WMo2 (P-1), +1.5% biaxial strain in the (010) plane
functional: r2SCAN
unit-cell parameter a: 2.782 angstrom
cell length b: 5.182 angstrom
cell parameter along the c axis: 6.973 angstrom
crystallographic density D_x: 12.99 g/cc
avg. NN distance r_NN: 2.704 angstrom
minimum distance from Mo to its nearest neighbors: 2.703 angstrom

MnO (Cmc21), -2% biaxial strain in the (001) plane
functional: r2SCAN0
magnetic moment: 0.00 Bohr magnetons per atom

SrAu2MgGe (Imm2)
functional: r2SCAN+SOC
mean atomic volume: 22.0 Å^3/atom

Au2SnSb (R-3m), +1.5% (11-20) biaxial strain, out-of-plane dimension fixed
functional: optB88-vdW
mean density of states in a window of roughly ±0.2 eV centred on E_F: 0.512 states/eV per atom
average Fermi velocity: 9.287 10⁵ m/s
E_strain: 5.050 meV atom⁻¹
mean in-plane stress (negative in compression): 2.015 GPa

HfAl5 (Cmmm), +1% uniaxial strain along [001]
functional: PET-OMat-S (machine-learned potential)
mean atomic volume: 17.0 Å^3/atom

Sc2AuIn (P4/mmm)
functional: PET-OMat-S (machine-learned potential)
bulk modulus: 79 GPa

V4GaSiC2 (P-6m2)
functional: PBEsol
calculated E_gap: 0.00 eV

TaCu2In (Fm-3m), keeping the TaOs2In lattice
functional: HSE06
mean density of states in a window of roughly ±0.2 eV centred on E_F: 0.377 states/eV per atom
average Fermi velocity: 4.671 10⁵ m/s

Ag2Al2STe3 (C2), under an applied pressure of 1.5 GPa
functional: SevenNet-l3i5 (machine-learned potential)
remark: without LO-TO splitting
highest optical phonon frequency at Γ: 390 1/cm

MoRu5 (P-62m)
functional: AM05
mean density of states in a window of roughly ±0.2 eV centred on E_F: 0.791 states/eV per atom

Cs2PbCl6 (P-3m1)
functional: HSE06
calculated E_gap: 2.74 eV

AuBO2 (Cc)
functional: M11
calculated E_gap: 7.71 eV